DFT results

| Compound | Space group | System | measured | Theory | Remark | Result |
|---|---|---|---|---|---|---|
| Ni3PdMn | C2 | - | - | PBEsol | - | average volume per atom 11.8 Å³ per atom |
| NbMoS2Se2 | Pm | neutral S vacancy (site 1 of 4), 24-atom cell, from the pure elements | - | HSE06 | doubtful: it includes the strain energy of another functional's geometry | formation energy E_f 3.55 eV |
| Nb2Zr3Hf3N8 | C2/m | neutral interstitial C atom, simulation box of 48 atoms | - | MS1 | - | electronic DOS in a window of about ±0.4 eV centered on the Fermi energy 0.295 states/eV per atom |
| Mg2SiO4 (dimagnesium silicate) | P-3m1 | - | Mg2SiO4 (forsterite, Pnma): band gap 8.8 eV | HISS | - | calculated largest eigenvalue gap in the neighborhood of the Fermi level 7.917 eV; calculated HOMO-LUMO gap 7.917 eV |